| compound | symmetry | system | method | remark | overall reaction energy per atom removed [eV] |
|---|---|---|---|---|---|
| bulk crystalline MnCl2 | R-3m | etch reaction MnCl2(s) + 2 Hacnac(g) → Mn(acnac)2(g) + 2 HCl(g) (acnac = 4-iminopent-2-en-2-olate) | HSE06-D3(BJ)//r2SCAN+rVV10 | only r2SCAN+rVV10 has a lab check's verdict; a structure isn't fully relaxed; another spin state is close in energy | 3.22 |
| ZrF4 in amorphous form | - | reaction Zr* + 4 F* + 2 CH3OH(g) → Zr vacancy + ZrF2(OCH3)2(g) + 2 HF(g) at a top Zr atom (originally bonded to 6 F), surface area of 1.39 nm² per cell | HSE06-D3(BJ)//r2SCAN+rVV10 | r2SCAN+rVV10 missed its lab check on which materials etch; one site of one small amorphous model | 3.46 |
| HfOF2 in amorphous form | - | reaction Hf* + 4 F* + HCOOH(g) → Hf vacancy + HfF3(HCOO)(g) + HF(g) at a top Hf atom (originally bonded to 6 F), surface area of 1.39 nm² per cell | ωB97M-V//r2SCAN+rVV10 | r2SCAN+rVV10 missed its lab check on which materials etch; one site of one small amorphous model | 3.22 |
| F-covered monoclinic HfO2(-111), 18.3 F atoms/nm² | - | reaction Hf* + 4 F* + 3 SiCl4(g) → Hf vacancy + HfFCl3(g) + 3 SiFCl3(g) at a top Hf atom (originally bonded to 6 F; already out on the surface, 6.3 Å from its lattice site), reconstructed surface, 1.31 nm² cell | HSE06-D3(BJ)//r2SCAN+rVV10 | r2SCAN+rVV10 missed its lab check on which materials etch; the surface has many rebuilt forms, and lower ones may exist; the surface is metastable, as it has a lower form | 1.53 |
| (0001) facet of LaF3 | - | reaction La* + 3 F* + 2 Htfac(g) → La vacancy + LaF(tfac)2(g) + 2 HF(g) (tfac = trifluoroacetylacetonate) at a top La atom (originally bonded to 9 F), surface area of 1.33 nm² per cell | ωB97M-V//r2SCAN+rVV10 | r2SCAN+rVV10 missed its lab check on which materials etch | 5.55 |
| AlF3 in amorphous form | - | reaction Al* + 3 F* + 2 CO(g) → Al vacancy + AlF3(CO)2(g) at a top Al atom (originally bonded to 5 F), surface area of 1.39 nm² per cell | HSE06-D3(BJ)//r2SCAN+rVV10 | not checked against measurements; one site of one small amorphous model | 2.86 |
| bulk crystalline GeO2 | P42/mnm | etch reaction GeO2(s) + 4 Hacac(g) → Ge(acac)4(g) + 2 H2O(g) | ωB97M-V//r2SCAN+rVV10 | only r2SCAN+rVV10 has a lab check's verdict | 1.12 |
| α-PdCl2, (110) surface | - | reaction Pd* + 2 Cl* + Hhfac(g) → Pd vacancy + PdCl(hfac)(g) + HCl(g) at a top Pd atom (originally bonded to 4 Cl), surface area of 1.55 nm² per cell | RPBE//r2SCAN+rVV10 | r2SCAN+rVV10 missed its lab check on which materials etch | 2.14 |
| (10-10) facet of LaCl3 | - | reaction La* + 3 Cl* + NMe3(g) → La vacancy + LaCl3(NMe3)(g) at a top La atom (originally bonded to 8 Cl), surface area of 1.96 nm² per cell | r2SCAN+rVV10 | not checked against measurements | 3.45 |
| bulk Y2O3 | Ia-3 | etch reaction 1/2 Y2O3(s) + 3 HCl(g) + DME(g) → YCl3(DME)(g) + 1.5 H2O(g) (DME = 1,2-dimethoxyethane) | rev-vdW-DF2//r2SCAN+rVV10 | only r2SCAN+rVV10 has a lab check's verdict | -0.79 |
| bulk crystalline GaF3 | R-3c | etch reaction GaF3(s) + pyridine(g) → GaF3(py)(g) (py = pyridine) | RPBE//r2SCAN+rVV10 | only r2SCAN+rVV10 has a lab check's verdict | -0.20 |
| (110) facet of ZnF2 | - | reaction Zn* + 2 F* + Hacnac(g) → Zn vacancy + ZnF(acnac)(g) + HF(g) (acnac = 4-iminopent-2-en-2-olate) at a top Zn atom (originally bonded to 5 F), surface area of 1.65 nm² per cell | r2SCAN+rVV10 | this method missed its lab check on which materials etch | 3.42 |
| bulk crystalline CaF2 | Fm-3m | etch reaction CaF2(s) + 2 HCOOH(g) → Ca(HCOO)2(g) + 2 HF(g) | r2SCAN+rVV10 | - | 3.77 |
| clean (100) surface of CaO | - | reaction Ca* + 2 Htfac(g) → Ca vacancy holding 2 H + Ca(tfac)2(g) (tfac = trifluoroacetylacetonate) at a top Ca atom (originally bonded to 5 O), surface area of 1.37 nm² per cell | ωB97M-V//r2SCAN+rVV10 | r2SCAN+rVV10 missed its lab check on which materials etch | -0.77 |
| 5-coordinated surface site of CrF3 (01-12) | - | reaction Cr* + 3 F* + 2 Al(CH3)3(g) → Cr vacancy + CrF(CH3)2(g) + 2 AlF(CH3)2(g) at a top Cr atom (originally bonded to 5 F), surface area of 1.27 nm² per cell | r2SCAN+rVV10 | this method missed its lab check on which materials etch; includes a rearrangement of the surface | 5.06 |
| bulk crystalline SrF2 | Fm-3m | etch reaction SrF2(s) + 2 NH3(g) → SrF2(NH3)2(g) | RPBE//r2SCAN+rVV10 | only r2SCAN+rVV10 has a lab check's verdict | 2.03 |
| bulk MgF2 | P42/mnm | etch reaction MgF2(s) + Hdmae(g) → MgF(dmae)(g) + HF(g) (dmae = 2-dimethylaminoethoxide) | rev-vdW-DF2//r2SCAN+rVV10 | only r2SCAN+rVV10 has a lab check's verdict | 3.71 |
| SnF4(001) | - | reaction Sn* + 4 F* + CH3COOH(g) → Sn vacancy + SnF3(CH3COO)(g) + HF(g) at a top Sn atom (originally bonded to 6 F), 1.65 nm² cell | r2SCAN+rVV10 | this method missed its lab check on which materials etch | 4.20 |
| bulk crystalline CoF2 | P42/mnm | etch reaction CoF2(s) + 2 Hacac(g) → Co(acac)2(g) + 2 HF(g) | rev-vdW-DF2//r2SCAN+rVV10 | only r2SCAN+rVV10 has a lab check's verdict; another spin state is close in energy | 1.07 |
| bare beta-Ga2O3(010) | - | reaction Ga* + 3 HCl(g) + DME(g) → Ga vacancy holding 3 H + GaCl3(DME)(g) (DME = 1,2-dimethoxyethane) at a top Ga atom (originally bonded to 3 O), surface area of 1.37 nm² per cell | rev-vdW-DF2//r2SCAN+rVV10 | not checked against measurements; the surface is metastable, as it has a lower form | -4.65 |
| bulk CuCl | F-43m | etch reaction CuCl(s) + dmpe(g) → CuCl(dmpe)(g) (dmpe = 1,2-bis(dimethylphosphino)ethane) | RPBE//r2SCAN+rVV10 | only r2SCAN+rVV10 has a lab check's verdict | -0.97 |
| CoCl2(10-14) with one added CoCl2 unit | - | reaction Co* + 2 Cl* + 2 N2H4(g) → CoCl2(N2H4)2(g) at the added Co atom (originally bonded to 4 Cl), 1.49 nm² cell | r2SCAN+rVV10 | not checked against measurements; another spin state is close in energy | -1.26 |
| Cl-covered monoclinic HfO2(-111), 9.2 Cl atoms/nm² | - | reaction Hf* + 4 Cl* + 2 SMe2(g) → Hf vacancy + HfCl4(SMe2)2(g) at a top Hf atom (originally bonded to 4 O and 3 Cl), surface area of 1.31 nm² per cell | rev-vdW-DF2//r2SCAN+rVV10 | not checked against measurements; includes the strain of a crowded layer; may include a rearrangement of the surface | -0.69 |
| (01-12) facet of InF3 | - | reaction In* + 3 F* + 2 Hdmae(g) → In vacancy + InF(dmae)2(g) + 2 HF(g) (dmae = 2-dimethylaminoethoxide) at a top In atom (originally bonded to 6 F), surface area of 1.17 nm² per cell | r2SCAN+rVV10 | this method missed its lab check on which materials etch | 3.69 |
| bulk crystalline NiF2 | P42/mnm | etch reaction NiF2(s) + pyridine(g) → NiF2(py)(g) (py = pyridine) | r2SCAN+rVV10 | - | 1.99 |
| (001) facet of CuCl2 | - | reaction Cu* + 2 Cl* + 2 NH3(g) → Cu vacancy + Cu(NH2)2(g) + 2 HCl(g) at a top Cu atom (originally bonded to 4 Cl), surface area of 1.67 nm² per cell | RPBE//r2SCAN+rVV10 | r2SCAN+rVV10 missed its lab check on which materials etch; a lower magnetic state may exist; its electronic state is in doubt | 2.67 |
| (10-14) facet of MgCl2 | - | reaction Mg* + 2 Cl* + dmpe(g) → Mg vacancy + MgCl2(dmpe)(g) (dmpe = 1,2-bis(dimethylphosphino)ethane) at a top Mg atom (originally bonded to 5 Cl), surface area of 1.56 nm² per cell | ωB97M-V//r2SCAN+rVV10 | not checked against measurements | 1.64 |
| clean (100) surface of CoO | - | reaction Co* + 2 H(Me2amd)(g) → Co vacancy holding 2 H + Co(Me2amd)2(g) (Me2amd = N,N'-dimethylacetamidinate) at a top Co atom (originally bonded to 5 O), surface area of 1.42 nm² per cell | HSE06-D3(BJ)//r2SCAN+rVV10 | r2SCAN+rVV10 missed its lab check on which materials etch; a structure isn't fully relaxed; another spin state is close in energy | 1.24 |
| (111) facet of BaF2 | - | reaction Ba* + 2 F* + 2 CH4(g) → Ba vacancy + Ba(CH3)2(g) + 2 HF(g) at a top Ba atom (originally bonded to 7 F), surface area of 1.48 nm² per cell | RPBE//r2SCAN+rVV10 | r2SCAN+rVV10 missed its lab check on which materials etch | 9.91 |
| fluorinated anatase TiO2(101), with 10.3 F per nm² | - | reaction Ti* + 4 F* + 3 Ga(NMe2)3(g) → Ti vacancy + TiF(NMe2)3(g) + 3 GaF(NMe2)2(g) at a top Ti atom (originally bonded to 4 O and 2 F), 1.16 nm² cell | rev-vdW-DF2//r2SCAN+rVV10 | r2SCAN+rVV10 missed its lab check on which materials etch | 3.50 |
| fluorinated MgO(111), with 13.1 F per nm² | - | reaction Mg* + 2 F* + 2 SiCl4(g) → Mg vacancy + MgCl2(g) + 2 SiFCl3(g) at a top Mg atom (originally bonded to 3 O and 3 F), 1.22 nm² cell | r2SCAN+rVV10 | this method missed its lab check on which materials etch | 5.65 |
| 5-coordinated surface site of ScF3 (100) | - | reaction Sc* + 3 F* + NH3(g) → Sc vacancy + ScF2(NH2)(g) + HF(g) at a top Sc atom (originally bonded to 5 F), surface area of 1.62 nm² per cell | HSE06-D3(BJ)//r2SCAN+rVV10 | r2SCAN+rVV10 missed its lab check on which materials etch; includes a rearrangement of the surface; the vacancy's form may be peculiar to r2SCAN+rVV10 | 7.05 |